Crystal  Space group  Case  Functional  Result
Ba3SrTa2O9  P-3m1  Se substituting for Ta, 1 in 4  BLYP  net spin moment of the cell 1 μB; largest spin moment on one atom 0.184 μB
rhombohedral CuPdPt2Sc4  R-3m, rhombohedral  Ga_Pt center, 1 in 8  r2SCAN  lattice constant a 4.632 Å; lattice constant c 22.72 Å; mean distance from the doped site to its 8 nearest neighbours 2.873 Å; change in volume per atom 0.357 %
tetragonal SnCdS2  P4/mmm, tetragonal  Ga_Sn center, 1 in 8  r²SCAN+rVV10  lattice constant a 3.939 Å; lattice constant c 5.551 Å; mean distance from the doped site to its 6 nearest neighbours 2.714 Å; change in volume per atom -1.854 %
CrRu3  P63/mmc  -  WC  density of states within about 0.2 eV of the Fermi level 1.044 states/eV per atom